Calculated properties

InLa5Se4(310) surface (space group I4/m) was studied in DFT (r2SCAN), where its ΔE_ads of undissociated H2 at the r²SCAN level equals -0.18 eV.
BiAgO2 (space group R-3m) was studied in DFT (r2SCAN), where its compression modulus equals 99 GPa.
Mg3YCaLiN4 (space group Pc) was studied in DFT (r2SCAN), where its density ρ equals 3.50 g/cm3 and its E_coh per atom equals 4.29 eV per atom.
WTiAu2O6 (space group C2) was studied in r2SCAN+U, where its ΔE_f equals -1.79 eV per atom.
Within r2SCAN+rVV10, Zn3CdTe4 (space group P-43m) is found to have a density ρ of 5.73 g/cm3, an energy relative to competing phases of 11 meV atom⁻¹ and an E_coh per atom of 2.57 eV per atom.
Within r2SCAN+rVV10, AcSBr (space group R-3m) is found to have a density ρ of 5.56 g/cm3 and an E_coh per atom of 5.24 eV per atom.
Within DFT (r2SCAN), C15 Ni2La(311) surface (spin polarisation off) is found to have a surface energy σ of 1.04 J/m^2.
CuLu2CsTeSe3 (space group Cmcm) was studied in an optimally tuned hybrid (PBE-based), where its tuned short-range exact-exchange admixture equals 36.2 % and its Wannier spread Ω of the orbital used for tuning equals 2.69 Å².